BeCH4I2 (Ama2) (element: Be) was studied in the Bethe-Salpeter equation for an X-ray absorption spectrum (on r2SCAN's bands), where its Bethe–Salpeter Be 1s photoabsorption cross section at the lowest-energy peak equals 26.4 Mb.
Na2BeH4 (Fddd, no. 70) was studied in the Bethe-Salpeter equation for an X-ray absorption spectrum (on r2SCAN's bands), where its Bethe–Salpeter Be 1s photoabsorption cross section at the lowest-energy peak equals 9.200 Mb.